DFT results

When Ca4BiS2I (space group I4/mmm) is calculated with DFT-HSE06, the heat of formation is -1.6 eV per atom. We ran DFT-PBEsol on Zr2Nb2Pd (space group I4/mmm) and found that its K_0 is 150 GPa. We ran HISS on Z-phase TaCrN and found that its frequency of the lowest Γ-point optical mode (negative values denote imaginary frequencies) is 118.4 cm^-1. We ran TM on ThCdNAs (space group R-3m) (remark: doubtful: it includes the strain energy of another functional's geometry) and found that its heat of formation is -1.1 eV per atom.